Computed values

Q: What does PET-MAD-S 1.6 (machine-learned potential) give for TiWCN (R3m)?
A: The volume is 10.1 Å³ per atom.

Q: What does r2SCAN give for AuCuSn₂ intermetallic (P3m1) ([0001] axis strained uniaxially by -1%)?
A: The volume is 20.7 Å³ per atom.